[r2SCAN meta-GGA] Au3Ba3Sr2 (Cm, no. 8): Fermi-level density of states = 0.76 per eV per atom
[r2SCAN meta-GGA] InNiY (Pnma, no. 62): spectral extent of optical hyperbolicity = 0.00 eV, avg. Im ε_inter for λ from 800 to 2500 nm = 38
[r2SCAN meta-GGA] Dy2O2S (P-3m1) (remark: 4f levels left out): band gap pressure coefficient = 17.6 meV/GPa, theoretical dE_g/d ln V = -2.32 eV, theoretical volume deformation potential of the minimum direct band gap = -3.37 eV, bulk modulus (K) = 132 GPa
[r²SCAN+rVV10] P2Pb2Se6 (P2_1/c, no. 14): ΔE(VB1–VB2) = 0.00 eV
[r²SCAN+rVV10] Ba8FRh2 (C2/m, no. 12): average Bader charge of Ba = 0.59 e, average Bader charge of Rh = -1.90 e, average Bader charge of F = -0.92 e
[HSE06 hybrid DFT] BaSrSb2 (P-62m): theoretical electronic band gap = 0.6 eV
[r²SCAN+U shifted to the HSE06 gap] BaF4Fe (Cmc2_1, no. 36): zero-frequency electronic refractive index = 1.56, electronic dielectric constant = 2.42, refractive index at 589 nm = 1.57, Δn (long-wavelength limit) = 0.021, Δn at 589 nm = 0.023, Abbe no. = 69
[r²SCAN+U] Li3Mg2MoO6 (C2/m, no. 12): Mo 4d electron count per atom (filled states) = 3.5, normalized first moment of the occupied Mo 4d projected density of states about the VBM = -4.92 eV, O 2p electron count per atom (filled states) = 5.2, normalized first moment of the occupied O 2p projected density of states about the VBM = -3.44 eV